Computed values

amorphous In-Ga-Zn oxide (In:Ga:Zn = 5:1:3), O atom (bonded to 3 In; 2.27 Å from the defect) at interstitial H (charge -1; as H on metal; nearest metals Zn at 1.7 Å, In at 1.9 Å, In at 2.7 Å, In at 3.3 Å and Ga at 3.3 Å)
functional: LAK on r²SCAN geometries
remark: such values missed their lab check; a learned potential made the glass; usually not the lowest form at this charge
NQCC C_Q for ¹⁷O: 5.23 MHz